{"compound": "LuSc3S4F4", "space_group": "I4mm", "system": "(110) in-plane biaxial strain of +2.25%", "method": "HSE", "calculated band gap [eV]": 1.59}
{"compound": "Zn2Cd4SeTe5", "space_group": "P3m1", "method": "r2SCAN50", "calculated band gap [eV]": 3.66}
{"compound": "ScGe", "space_group": "Cmcm", "system": "under +1.5% shear between [001] and [100]", "method": "r2SCAN+SOC", "calculated band gap [eV]": 0.00}
{"compound": "Co6SiGe2", "space_group": "P-62m", "method": "optB88-vdW", "calculated band gap [eV]": 0.00}
{"compound": "MgSO4", "space_group": "I-4", "method": "HSE", "calculated band gap [eV]": 7.44}
{"compound": "Hf4PtAg", "space_group": "P4/mmm", "method": "HISS", "calculated band gap [eV]": 0.00}
{"compound": "AcLaTl2Se2S2", "space_group": "P2/m", "system": "under +1.5% shear between [010] and [100]", "method": "HSE12", "calculated band gap [eV]": 2.78}
{"compound": "ordered Co2Si0.25Ge0.75", "space_group": "Pm-3m", "method": "r²SCAN", "calculated band gap [eV]": 0.00}
{"compound": "Cl", "space_group": "P21/c", "system": "under 1.5 GPa", "method": "r2SCAN+D3(BJ)", "calculated band gap [eV]": 2.37}
{"compound": "Mn2RuC6As6", "space_group": "P-31m", "method": "r2SCAN+SOC", "calculated band gap [eV]": 0.00}
{"compound": "HfTaRh6", "space_group": "P4/mmm", "method": "HISS+SOC", "calculated band gap [eV]": 0.00}
{"compound": "MgS", "space_group": "P42/mnm", "system": "under 6 GPa", "method": "HSE", "calculated band gap [eV]": 3.99}
{"compound": "SrSn5", "space_group": "P6/mmm", "method": "rev-vdW-DF2", "calculated band gap [eV]": 0.00}
{"compound": "hexagonal BaBr2", "space_group": "P-62m", "system": "+1.5% uniaxial strain along [1-100]", "method": "DFT-LDA", "calculated band gap [eV]": 3.44}
{"compound": "RbNbO3", "space_group": "P4mm", "system": "with the lattice vectors of KNbO3", "method": "HSE", "calculated band gap [eV]": 2.89}
{"compound": "KInS2", "space_group": "R-3m", "method": "DD-r2SCANH", "calculated band gap [eV]": 3.52}
{"compound": "Rb2TiBr6", "space_group": "I4/m", "system": "with the lattice vectors of Rb2ZrBr6", "method": "B1WC", "calculated band gap [eV]": 2.64}
{"compound": "Sr2GaSi3", "space_group": "Pmm2", "method": "r2SCAN+SOC", "calculated band gap [eV]": 0.00}
{"compound": "ordered Mg0.2Hg0.4Zn0.4Te", "space_group": "R3m", "method": "DFT-LDA", "calculated band gap [eV]": 0.53}
{"compound": "Mg2Cd3S4Se", "space_group": "Imm2", "method": "HSE", "calculated band gap [eV]": 2.65}
{"compound": "AuPbBi", "space_group": "F-43m", "system": "with the lattice vectors of AuSnBi", "method": "HSE", "calculated band gap [eV]": 0.00}
{"compound": "In2AlP2As", "space_group": "P3m1", "system": "+0.5% biaxial strain in the (0001) plane", "method": "GGA-PBEsol", "calculated band gap [eV]": 0.91}
{"compound": "Si5C", "space_group": "I-4m2", "method": "r2SCAN+D3(BJ)", "calculated band gap [eV]": 0.00}
{"compound": "BaSr5Si2O10", "space_group": "Fmm2", "system": "-3.6% biaxial strain in the (001) plane", "method": "HSE", "calculated band gap [eV]": 5.28}
{"compound": "BaRhPO6", "space_group": "P312", "method": "r²SCAN", "calculated band gap [eV]": 0.15}
{"compound": "Ca3Ga2P4", "space_group": "C2/c", "method": "HSE", "calculated band gap [eV]": 1.68}
{"compound": "β-Al2TiO5", "method": "HSE", "calculated band gap [eV]": 4.75}
{"compound": "SrSn2Se3", "space_group": "Immm", "method": "optB86b-vdW", "calculated band gap [eV]": 0.63}
{"compound": "HfTiCSb", "space_group": "P-6m2", "system": "with the lattice vectors of HfZrCSb", "method": "HSE03+SOC", "calculated band gap [eV]": 0.00}
{"compound": "CuAl3P2Se2", "space_group": "P-4m2", "system": "with the lattice vectors of CuGa3P2Se2", "method": "HSE", "calculated band gap [eV]": 1.92}
{"compound": "Y2Sc3In2N7", "space_group": "R3m", "method": "r2SCAN+D3(BJ)+SOC", "calculated band gap [eV]": 1.06}
{"compound": "TlSbF6", "space_group": "C2/m", "method": "DFT-LDA", "calculated band gap [eV]": 4.07}